Calculated properties

ordered Rb0.5Cs0.5PbAs (space group C2/m) by SevenNet-l3i5 (machine-learned potential) -> C44 9.06 GPa, ν (Hill average) 0.302, aggregate compressional wave velocity VP 2.440 km/s, polycrystalline transverse sound velocity 1.299 km/s, Debye characteristic temperature from elastic data 128.9 K
Zn6SeTe5 (space group P3m1) by PET-OMat-S (machine-learned potential) -> C44 18.08 GPa, ν (Hill average) 0.292, aggregate compressional wave velocity VP 3.679 km/s, polycrystalline transverse sound velocity 1.994 km/s, Debye characteristic temperature from elastic data 216.7 K
BaSrFe2S6 (space group Fm-3m) by PBEsol -> C44 23.16 GPa, largest local spin magnetic moment μ_spin 2.620 Bohr magnetons, ν (Hill average) 0.350, aggregate compressional wave velocity VP 4.861 km/s, polycrystalline transverse sound velocity 2.332 km/s, Debye characteristic temperature from elastic data 290.2 K
Tl2SnPbBr6 (space group R3) by SevenNet-l3i5 (machine-learned potential) -> C44 6.08 GPa, ν (Hill average) 0.317, aggregate compressional wave velocity VP 1.684 km/s, polycrystalline transverse sound velocity 0.872 km/s, Debye characteristic temperature from elastic data 85.06 K
Ba3O2Te (space group P-3m1) by MACE-MPA-0 (machine-learned potential) -> C44 26.84 GPa, ν (Hill average) 0.319, aggregate compressional wave velocity VP 3.494 km/s, polycrystalline transverse sound velocity 1.803 km/s, Debye characteristic temperature from elastic data 198.1 K
HfZrSnC (space group P63mc) by MACE-MPA-0 (machine-learned potential) -> C44 103.8 GPa, ν (Hill average) 0.254, aggregate compressional wave velocity VP 5.582 km/s, polycrystalline transverse sound velocity 3.207 km/s, Debye characteristic temperature from elastic data 407.0 K
RuZn2Ge (space group P63/mmc) by SevenNet-l3i5 (machine-learned potential) (remark: doubtful: it relaxed to a cell whose proportions differ from the given one's by over 8%) -> C44 31.23 GPa, ν (Hill average) 0.383, aggregate compressional wave velocity VP 4.660 km/s, polycrystalline transverse sound velocity 2.032 km/s, Debye characteristic temperature from elastic data 277.0 K
Pb2BO3Br (space group P321) by PET-OMAD-S (machine-learned potential) -> C44 12.41 GPa, ν (Hill average) 0.302, aggregate compressional wave velocity VP 2.779 km/s, polycrystalline transverse sound velocity 1.479 km/s, Debye characteristic temperature from elastic data 180.1 K
PdCuAl2 (space group P4/mmm) by MACE-MPA-0 (machine-learned potential) -> C44 75.81 GPa, ν (Hill average) 0.384, aggregate compressional wave velocity VP 5.269 km/s, polycrystalline transverse sound velocity 2.290 km/s, Debye characteristic temperature from elastic data 321.1 K
ordered InP0.25As0.25Sb0.5 (space group P-4m2) by SevenNet-l3i5 (machine-learned potential) -> C44 21.24 GPa, ν (Hill average) 0.316, empirically estimated Vickers hardness 2.734 GPa, aggregate compressional wave velocity VP 3.594 km/s, polycrystalline transverse sound velocity 1.863 km/s, Debye characteristic temperature from elastic data 195.2 K
ZnAl2SnAs4 (space group I-42m) by PET-OMat-S (machine-learned potential) -> C44 47.38 GPa, ν (Hill average) 0.243, aggregate compressional wave velocity VP 4.902 km/s, polycrystalline transverse sound velocity 2.854 km/s, Debye characteristic temperature from elastic data 323.0 K
ordered K0.5Na0.5TlSi (space group P4mm) by PBEsol -> C44 7.77 GPa, ν (Hill average) 0.356, aggregate compressional wave velocity VP 2.714 km/s, polycrystalline transverse sound velocity 1.283 km/s, Debye characteristic temperature from elastic data 142.4 K
MgYSiGe2 (space group P3m1) by MACE-MPA-0 (machine-learned potential) -> C44 13.96 GPa, ν (Hill average) 0.394, aggregate compressional wave velocity VP 3.962 km/s, polycrystalline transverse sound velocity 1.659 km/s, Debye characteristic temperature from elastic data 199.5 K
InAl2P2As (space group I-4m2) by GFN1-xTB (tight binding) -> C44 37.71 GPa, ν (Hill average) 0.323, empirically estimated Vickers hardness 4.166 GPa, aggregate compressional wave velocity VP 5.343 km/s, polycrystalline transverse sound velocity 2.731 km/s, Debye characteristic temperature from elastic data 320.9 K
SrPdGa (space group P-6m2) by SevenNet-l3i5 (machine-learned potential) -> C44 16.76 GPa, ν (Hill average) 0.392, aggregate compressional wave velocity VP 3.507 km/s, polycrystalline transverse sound velocity 1.476 km/s, Debye characteristic temperature from elastic data 169.1 K
Li2BaSbP (space group I4mm) by PBEsol -> C44 37.39 GPa, ν (Hill average) 0.174, aggregate compressional wave velocity VP 4.324 km/s, polycrystalline transverse sound velocity 2.716 km/s, Debye characteristic temperature from elastic data 314.7 K
YInAl2N4 (space group I-4) by PET-OMAD-S+D3(BJ) (machine-learned potential) -> C44 87.71 GPa, ν (Hill average) 0.344, aggregate compressional wave velocity VP 6.827 km/s, polycrystalline transverse sound velocity 3.331 km/s, Debye characteristic temperature from elastic data 474.6 K
Rh3Ge2 (space group P-3m1) by PET-MAD-S 1.6 (machine-learned potential) -> C44 94.21 GPa, ν (Hill average) 0.321, aggregate compressional wave velocity VP 5.281 km/s, polycrystalline transverse sound velocity 2.712 km/s, Debye characteristic temperature from elastic data 367.2 K
Cd2SnGeN4 (space group I-4) by PET-MAD-S 1.6 (machine-learned potential) -> C44 90.25 GPa, ν (Hill average) 0.319, aggregate compressional wave velocity VP 5.703 km/s, polycrystalline transverse sound velocity 2.938 km/s, Debye characteristic temperature from elastic data 403.4 K
SrMg2InZn (space group I4mm) by PET-OMAD-S (machine-learned potential) -> C44 26.02 GPa, ν (Hill average) 0.361
Ca2AuO2Br (space group R-3m) by SevenNet-0 (machine-learned potential) -> C44 13.64 GPa, ν (Hill average) 0.337, aggregate compressional wave velocity VP 4.055 km/s, polycrystalline transverse sound velocity 2.009 km/s, Debye characteristic temperature from elastic data 244.6 K
TiCuAl4 (space group I4/mmm) by PET-MAD-S 1.6 (machine-learned potential) -> C44 52.91 GPa, ν (Hill average) 0.290
ordered MgS0.6Te0.4 (space group I-4m2) by MACE-MPA-0 (machine-learned potential) -> C44 22.07 GPa, ν (Hill average) 0.352, aggregate compressional wave velocity VP 4.886 km/s, polycrystalline transverse sound velocity 2.336 km/s, Debye characteristic temperature from elastic data 259.2 K
MgRhZn (space group P-62m) by PET-MAD-S 1.6 (machine-learned potential) -> C44 45.41 GPa, ν (Hill average) 0.385, aggregate compressional wave velocity VP 4.558 km/s, polycrystalline transverse sound velocity 1.970 km/s, Debye characteristic temperature from elastic data 263.6 K
NbMn (space group Pm-3m) by PBEsol -> C44 66.47 GPa, ν (Hill average) 0.324, aggregate compressional wave velocity VP 6.433 km/s, polycrystalline transverse sound velocity 3.280 km/s, Debye characteristic temperature from elastic data 455.4 K
NiTa (space group P4/nmm) by HSE06 -> C44 113.4 GPa, ν (Hill average) 0.315, aggregate compressional wave velocity VP 5.066 km/s, polycrystalline transverse sound velocity 2.631 km/s, Debye characteristic temperature from elastic data 361.7 K
Co2WAl (space group P4/mmm) by PET-OMAD-S (machine-learned potential) -> C44 158.4 GPa, ν (Hill average) 0.264, aggregate compressional wave velocity VP 5.892 km/s, polycrystalline transverse sound velocity 3.339 km/s, Debye characteristic temperature from elastic data 483.1 K
PdCo8 (space group I4/mmm) by PET-OMat-S (machine-learned potential) -> C44 127.4 GPa, ν (Hill average) 0.282, aggregate compressional wave velocity VP 5.580 km/s, polycrystalline transverse sound velocity 3.075 km/s, Debye characteristic temperature from elastic data 453.1 K
Ca2CdSi (space group Fm-3m) by PBEsol -> C44 38.21 GPa, isotropically averaged Drude plasma energy 2.980 eV, ρ × λ (directional average) 30.05 10⁻¹⁶ Ω m², ν (Hill average) 0.230, aggregate compressional wave velocity VP 4.676 km/s, polycrystalline transverse sound velocity 2.768 km/s
Ba4MgS5 (space group R-3m) by PET-OMAD-S+D3(BJ) (machine-learned potential) -> C44 40.10 GPa, ν (Hill average) 0.304, aggregate compressional wave velocity VP 4.403 km/s, polycrystalline transverse sound velocity 2.338 km/s, Debye characteristic temperature from elastic data 257.6 K
LaFI2 (space group P63/mmc) by PET-MAD-S 1.6+D3(BJ) (machine-learned potential) -> C44 6.64 GPa, ν (Hill average) 0.289
Ga4SnSb2Se (space group I-42m) by PBEsol -> C44 34.75 GPa, ν (Hill average) 0.263, aggregate compressional wave velocity VP 3.989 km/s, polycrystalline transverse sound velocity 2.263 km/s, Debye characteristic temperature from elastic data 247.9 K